Calculated properties

With r2SCAN+rVV10, we obtain for a C atom (in C2H6Ga; bonded to 3 H and Ga, and to Ti of the surface; one of 2 alike) of reacted GaMe3 (split into C2H6Ga (on Si and Ti) and CH3 (on Si and Ti)) on clean C54 TiSi₂(001) surface (adsorbed at an areal density of 0.64/nm²) (remark: the thin slab distorts; the surface is metastable, as it has a lower form; other products may be lower) a shortest bond length C-H of 1.09 Å, a longest bond length C-H of 1.11 Å, a bond length C-Ga of 2.01 Å, a bond length C-Ti (to the surface) of 2.74 Å and a height above the adsorbate-free surface's top heavy atom of 2.7 Å. With r2SCAN+rVV10, we obtain for a C atom (in C6H16MoN3; bonded to 3 H and N; one of 2 alike) of the adsorbed product of the step O-Mo(NtBu)2(NMe2)* → O-Mo(NtBu)(NMe2)(NH)* + Me2C=CH2 (earlier: Mo(NtBu)2(NMe2)2 binds at O-H and loses NMe2 as HNMe2) on (101) face of alpha-cristobalite SiO₂ carrying 4.9 hydroxyls per square nanometre as single silanols (adsorbed at an areal density of 0.61/nm²) (remark: the product may have lower forms) a shortest bond length C-H of 1.09 Å, a longest bond length C-H of 1.10 Å, a bond length C-N of 1.45 Å and a height above the adsorbate-free surface's top heavy atom of 2.6 Å. Calculations on a C atom (bonded to 3 H and Al; one of 2 alike) of intact adsorbed AlMe2Cl on β-Si₃N₄(0001) surface with 6.0 NH₂ and 6.0 NH groups per nm² (adsorbed at an areal density of 0.67/nm²) with r2SCAN+rVV10 yield a shortest bond length C-H of 1.09 Å, a longest bond length C-H of 1.10 Å, a bond length C-Al of 1.97 Å and a height above the adsorbate-free surface's top heavy atom of 2.6 Å. With r2SCAN+rVV10, we obtain for a C atom (in C3H9Si; bonded to 3 H and Si, and to Al of the surface) of the adsorbed product of the step SiMe3(NMe2) → SiMe3* + NMe2* on clean AlN(101̄0) surface (adsorbed at an areal density of 1.08/nm²) (remark: the product may have lower forms) a shortest bond length C-H of 1.09 Å, a longest bond length C-H of 1.10 Å, a bond length C-Si of 1.95 Å, a bond length C-Al (to the surface) of 2.26 Å and a height above the adsorbate-free surface's top heavy atom of 2.0 Å. Calculations on a C atom (bonded to 2 H, N and C; one of 4 alike) of intact adsorbed Zr(NEtMe)4 on hydroxylated α-Al₂O₃(0001) (15.3 bridging OH/nm²) (adsorbed at an areal density of 0.73/nm²) with r2SCAN+rVV10 yield a shortest bond length C-H of 1.09 Å, a longest bond length C-H of 1.10 Å, a bond length C-N of 1.46 Å, a bond length C-C of 1.53 Å and a height above the adsorbate-free surface's top heavy atom of 3.0 Å. With r2SCAN+rVV10, we obtain for a C atom (in C3H9Si; bonded to 3 H and Si; one of 3 alike) of the adsorbed product of the step SiMe3(NMe2) → SiMe3* + NMe2* on pristine Al(111) (adsorbed at an areal density of 0.91/nm²) (remark: the product may have lower forms) a shortest bond length C-H of 1.09 Å, a longest bond length C-H of 1.10 Å, a bond length C-Si of 1.88 Å and a height above the adsorbate-free surface's top heavy atom of 3.6 Å. Calculations on a C atom (in C6H13S; bonded to 2 H and 2 C; C-C 1.52 Å; one of 3 alike) of reacted HexSH (split into C6H13S (on W) and H (on W)) on bare W(110) (coverage 0.88 per nm²) with r2SCAN+rVV10 (remark: other products may be lower) yield a shortest bond length C-H of 1.10 Å, a longest bond length C-H of 1.11 Å and a height above the adsorbate-free surface's top heavy atom of 3.5 Å. With r2SCAN+rVV10, we obtain for a C atom (bonded to 3 H and N; one of 2 alike) of intact adsorbed SiMe3(NMe2) on Ru(0001), with a quarter layer of O in hcp hollows (2×2) (coverage 0.99 per nm²) a shortest bond length C-H of 1.09 Å, a longest bond length C-H of 1.10 Å, a bond length C-N of 1.47 Å and a height above the adsorbate-free surface's top heavy atom of 2.0 Å. Calculations on a C atom (bonded to 3 H and C) of intact adsorbed MeCHO on hydroxylated (1̄11) face of monoclinic-phase HfO₂ bearing 2.3 terminal and 2.3 bridging OH groups per square nanometer (adsorbed at an areal density of 0.76/nm²) with r2SCAN+rVV10 (remark: a bond of the surface opens) yield a shortest bond length C-H of 1.09 Å, a longest bond length C-H of 1.10 Å, a bond length C-C of 1.51 Å and a height above the adsorbate-free surface's top heavy atom of 1.3 Å. Calculations on a C atom (in CH3; bonded to 3 H, and to 3 Mo of the surface) of reacted AlHMe2 (split into CH3Al (on Mo), H (on Mo) and CH3 (on Mo)) on bare Mo(110) (coverage 0.89 per nm²) with r2SCAN+rVV10 (remark: other products may be lower) yield a shortest bond length C-H of 1.11 Å, a longest bond length C-H of 1.12 Å, a shortest bond length C-Mo (to the surface) of 2.29 Å, a longest bond length C-Mo (to the surface) of 2.43 Å and a height above the adsorbate-free surface's top heavy atom of 1.8 Å. Calculations on a C atom (bonded to 3 H and C; one of 3 alike) of gaseous (tert-butyl)tris(dimethylamido)tin (Sn(tBu)(NMe2)3) (isolated molecule) with r2SCAN+rVV10 yield a shortest bond length C-H of 1.09 Å, a longest bond length C-H of 1.10 Å and a bond length C-C of 1.52 Å. With r2SCAN+rVV10, we obtain for a C atom (in CH3; bonded to 3 H, and to Si of the surface; 1.5 Å above the adsorbate-free surface's top heavy atom) of reacted GaMe3 (split into CH3Ga (on Ni and Si) and 2 × CH3 (on Si)) on NiSi(010) (clean surface, Pnma indexing, b = shortest axis) (adsorbed at an areal density of 0.89/nm²) (remark: the thin slab distorts; the surface is metastable, as it has a lower form; other products may be lower) a shortest bond length C-H of 1.09 Å, a longest bond length C-H of 1.11 Å and a bond length C-Si (to the surface) of 1.90 Å. Calculations on a C atom (in C6H18N3Sn; bonded to 3 H and N; C-N 1.47 Å) of reacted Sn(NMe2)4 (split into C6H18N3Sn (on Al and Ru) and C2H6N (on Al and Ru)) on bare RuAl(110) (coverage 1.00 per nm²) with r2SCAN+rVV10 (remark: other products may be lower) yield a shortest bond length C-H of 1.09 Å, a longest bond length C-H of 1.13 Å and a height above the adsorbate-free surface's top heavy atom of 2.6 Å. Calculations on a C atom (bonded to 3 H and N; one of 2 alike) of intact adsorbed SiMe3(NMe2) on bare Cu(111) (coverage 1.14 per nm²) with r2SCAN+rVV10 yield a shortest bond length C-H of 1.09 Å, a longest bond length C-H of 1.10 Å, a bond length C-N of 1.48 Å and a height above the adsorbate-free surface's top heavy atom of 2.9 Å. With r2SCAN+rVV10, we obtain for a C atom (bonded to 3 H and C) of intact adsorbed acetic acid on pristine Co(0001) (adsorbed at an areal density of 1.19/nm²) a shortest bond length C-H of 1.09 Å, a longest bond length C-H of 1.10 Å, a bond length C-C of 1.48 Å and a height above the adsorbate-free surface's top heavy atom of 3.9 Å. Calculations on a C atom (in C3H8N; bonded to 2 H, N and C) of the adsorbed product of the step Hf(NEtMe)4 → Hf(NEtMe)3* + NEtMe* on bare wurtzite ZnO(10-10) (coverage 0.75 per nm²) with r2SCAN+rVV10 (remark: the product may have lower forms) yield a shortest bond length C-H of 1.09 Å, a longest bond length C-H of 1.10 Å, a bond length C-N of 1.48 Å, a bond length C-C of 1.52 Å and a height above the adsorbate-free surface's top heavy atom of 2.3 Å. With r2SCAN+rVV10, we obtain for a C atom (bonded to 3 H and N; C-N 1.47 Å; one of 6 alike) of intact adsorbed Ti(NMe2)4 on clean NiAl(110) surface (adsorbed at an areal density of 1.08/nm²) a shortest bond length C-H of 1.09 Å, a longest bond length C-H of 1.10 Å and a height above the adsorbate-free surface's top heavy atom of 2.9 Å. With r2SCAN+rVV10, we obtain for a C atom (bonded to 3 H and N; one of 8 alike) of intact adsorbed Sn(NMe2)4 on bare Ir(111) (coverage 0.98 per nm²) (remark: partly dissociated, with a bond stretched by over 18%; at best metastable, as a reacted form is lower) a shortest bond length C-H of 1.09 Å, a longest bond length C-H of 1.10 Å, a bond length C-N of 1.45 Å and a height above the adsorbate-free surface's top heavy atom of 5.1 Å. With r2SCAN+rVV10, we obtain for a C atom (in C2H6N; bonded to 3 H and N; C-N 1.44 Å) of reacted Zr(NMe2)4 (split into C6H18N3Zr (on O and Zr) and C2H6N (on Zr)) on bare, unpassivated (1̄11) surface of the monoclinic polymorph of ZrO₂ (adsorbed at an areal density of 0.75/nm²) (remark: other products may be lower) a shortest bond length C-H of 1.09 Å, a longest bond length C-H of 1.11 Å and a height above the adsorbate-free surface's top heavy atom of 1.6 Å. Calculations on a C atom (bonded to 2 H, N and C; one of 2 alike) of gaseous ethylenediamine (one molecule in free space) with r2SCAN+rVV10 yield a shortest bond length C-H of 1.09 Å, a longest bond length C-H of 1.10 Å, a bond length C-N of 1.46 Å and a bond length C-C of 1.52 Å.